First-principles data

methylated amorphous SiO2 (a model of SiOCH), with 2.8 Si-CH3 and 1.4 OH per nm², reaction C-H* + RuO4 → C-(RuO4·H)* at a full inhibitor layer of butyltrihydroxysilane (bound by Si(nBu)(OH)3 → SiC4H11O3* + H*; 2.8 per nm²), 1.45 nm² cell, gas at 10 Pa | transition-state theory on HSE06-D3(BJ)//r2SCAN+rVV10 (remark: not checked against measurements; an unconfirmed saddle; one patch of a glass that a learned potential made; the slab may have a lower form; with estimated vibrations) | log10 of the net turnover frequency in s⁻¹ at 150 °C, neglecting competing reactions: -10.7 | log10 of the net turnover frequency in s⁻¹ at 250 °C, neglecting competing reactions: -8.7 | log10 of the net turnover frequency in s⁻¹ at 350 °C, neglecting competing reactions: -7.2